First-principles data

When a surface Hf atom (bonded to 3 O and 3 F, and to S of the adsorbate; 2.7 Å below the adsorbate-free surface's top heavy atom) beside intact adsorbed H2S on amorphous HfO2 with 6.7 F per nm² (coverage 0.84 per nm²) is calculated with r2SCAN on r2SCAN+rVV10 geometries (remark: one small patch, and a learned potential made the glass; the surface is metastable, as it has a lower form), the ground-state partial charge on Hf from Bader analysis is 2.65 e and the Bader charge on Hf in the core-hole state, including the charge of the hole is 2.79 e.
When a defect pair of a phosphorus substitutional on silicon and an oxygen vacancy defect (P_{Si}–Vac_{O}) in HfSiO4 [I4_1/amd] (charge -1, atom: Hf with 7 O at 1.99 to 2.36 Å, 2.3 Å from the defect) is calculated with r2SCAN, the ground-state q_Bader(Hf) is 2.67 e and the defect-induced change in the Bader charge on hafnium is -0.07 e.
When a Hf atom (bonded to 5 O at 2.03 to 2.27 Å and 1 N at 2.05 Å; bonded to the added N; 3.0 Å into the monoclinic HfO2(010) from the electrode's outer plane) at N on O's site (1.5 Å into the monoclinic HfO2(010) from the electrode's outer plane) in a stack of m-phase HfO2(010) film between TiN(001) contacts with 7.5 added oxygen atoms per square nanometer is calculated with r2SCAN (remark: one small model of the interface; includes a wider rearrangement of the stack), the Bader partial charge q of hafnium (ground state) is 2.67 e and the number of extra electrons on the core-ionised atom in bands within approximately 1 eV of the Fermi level is 0.12.